Calculated properties

Q: What does LAK on r2SCAN geometries give for an In atom (bonded to 5 O; 3.58 Å from the defect) at an O vacancy holding two H (charge 0; as two H on metals; the missing O was bonded to 2 Ga and 1 Zn; nearest metals Zn at 1.8 Å, Ga at 2.0 Å, Ga at 2.2 Å, In at 3.6 Å and Zn at 3.7 Å) in non-crystalline InGaZnO<sub>4</sub> formed by cooling at 270 kelvin per picosecond (remark: such values missed their lab check, which had only other elements; a learned potential made the glass; includes a lasting rearrangement of the glass)?
A: The C_Q(¹¹⁵In) is 208 MHz.

Q: What does ωB97M-V//ωB97X-D3(BJ) give for the gas-phase dissociation InH2Br⁺ → InHBr⁺ + H (remark: not checked against measurements)?
A: The 0 K dissociation energy is 0.48 eV.

Task: estimate the r2SCAN+rVV10 with HSE06 band edges result for an interstitial molybdenum atom in 1T-hafnium disulfide (space group P-3m1) (remark: a lower state may be missing).
Answer: zero-phonon energy for electron capture at a centre of charge +3 1.05 eV, structural relaxation energy after a defect of charge +3 captures an electron 0.32 eV, mean phonon energy E<sub>ph</sub> for capture of an electron by the +3 charge state 22 meV, S (Huang–Rhys, lower bound) for e⁻ capture at q = +3 14.9, classical barrier height E<sub>b</sub> for radiationless electron capture at defect charge +3 0.40 eV and 300 K emission peak width (FWHM) for capture of a CBM electron by the +3 charge state 0.31 eV

Q: What does scalar-relativistic r2SCAN give for the Mg + Te system (two neutral atoms in free space) (lowest state found, a positive value means Te is the positive end of the dipole)?
A: The dipole moment at a separation of 1.2 Å is -1.68 D, the dipole moment at a separation of 1.3 Å is -2.10 D, the dipole moment at a separation of 1.4 Å is -2.63 D, the dipole moment at a separation of 1.5 Å is -3.23 D, the dipole moment at a separation of 1.6 Å is -3.86 D and the dipole moment at a separation of 1.8 Å is -4.99 D.

Task: estimate the rev-vdW-DF2 on r2SCAN+rVV10 geometries result for one N2 molecule in B/P co-doped amorphous silica (3 B and 2 P per 14 Si, Si<sub>28</sub>B<sub>6</sub>P<sub>4</sub>O<sub>75</sub> supercell) (at the minimum-energy site of one simulation cell, centre 3.13 Å from the closest atom of the guest-free glass, closest contact N···O = 2.96 Å) (remark: not checked against measurements; the glass is a bond-switching model).
Answer: E(host + dissolved gas) − E(host) − E(free gas) -0.27 eV

Q: What does r2SCAN give for Vac<sub>W</sub>-mediated Al<sub>W</sub> diffusion in tungsten (path: the lowest for long-range travel) (remark: the same calculation in PBEsol missed its lab check)?
A: The migration volume (positive if pressure raises the barrier) is 1.0 Å^3, the strain derivative of the migration barrier for biaxial strain in the (110) plane (tensile positive), minimum over orientations is -83 meV/%, the biaxial strain sensitivity of the activation energy for migration, (110) plane, tension positive, signed maximum over orientations is 45 meV/%, the minimum strain derivative of the migration barrier over orientations, uniaxial stress along [100] (tensile strain positive) is -13 meV/% and the highest change in migration barrier per unit tensile strain over all orientations, uniaxial stress along [100] is -3 meV/%.

Q: What does ωB97M-V/C-PCM//B3LYP-D4 give for the aqueous cleavage of the Ge-H bond of GeH2(GeH3)-H (a cluster model of germanium) by F⁻ (3 further explicit waters, etchant at 1 mol/L, direct path with no adduct) (remark: this method missed its lab check)?
A: The Gibbs free energy of the reactant complex relative to the separated reactants at 25 °C is 44.5 kJ mol⁻¹, the G(TS) − ΣG(isolated reactants) at 25 °C for Ge–F formation and Ge–H scission with H transfer is 174.5 kJ mol⁻¹ and the ΔG<sub>PC</sub> relative to isolated reactants (T = 25 °C) is 51.8 kJ mol⁻¹.

Task: estimate the HSE06 result for hafnium-site rhodium in monoclinic hafnia (spin-polarized, total moment 0 μB at charge state -3 and 1 μB at charge state -4, not the lowest-energy structure but a metastable one at charge state -3) (remark: a lower electronic state was found; one charge is never the lowest (negative U); the host also self-traps holes; such values missed their lab check).
Answer: emission bandwidth at 0 K for hole capture by a center of charge -4 0.49 eV

Task: estimate the r2SCAN result for a single interstitial Li atom in a-Si<sub>2</sub>N<sub>2</sub>O (charge state q = +1, lowest-energy site per supercell, averaged over supercells) (remark: this method missed its lab check; a learned potential made the glass; the guest binds to a flaw of the glass in some cells).
Answer: distance from Li to its nearest neighbor 1.93 Å

Q: What does r2SCAN+rVV10 on rescaled r2SCAN geometries give for hydrogen trapped by the titanium vacancy in titanium monosilicide (space group Pnma) (3 Ti and 4 Si around the hydrogen atom) (remark: not checked against measurements)?
A: The binding energy of interstitial hydrogen to the vacancy excluding ZPE (positive for attraction) is 0.26 eV and the H–vacancy binding energy (relative to interstitial H, positive for attraction, with r2SCAN ZPE correction) is 0.29 eV.

Q: What does r2SCAN give for an O atom (bonded to 1 In, 2 Ga and 1 Zn; 3.01 Å from the defect) at an O vacancy holding one H (charge +1; as H on metal; the missing O was bonded to 1 Ga and 3 Zn; nearest metals Ga at 1.7 Å, Zn at 1.9 Å, Zn at 2.5 Å, Zn at 2.6 Å and Zn at 3.2 Å) in amorphous In-Ga-Zn oxide (In:Ga:Zn = 1:1:4) (remark: not checked against measurements; a learned potential made the glass; includes a lasting rearrangement of the glass; without the cell's charged background, about 0.2 eV higher per unit of positive charge; with the core hole its sign may differ)?
A: The initial-state O 1s core-level shift (CLS) from the mean O binding energy in the defect-free film is 0.08 eV and the ΔE<sub>B</sub>(O 1s, initial state) with respect to the same site in the defect-free cell is -0.19 eV.

Task: estimate the PBE0-D3(BJ) result for the gas-phase reaction V(iPr)4 → V(iPr)3 + iPr.
Answer: enthalpy of bond dissociation at 298 K 180.8 kJ mol⁻¹ and ΔS<sub>rxn</sub> at 298 K and 1 bar 198 J/(mol K)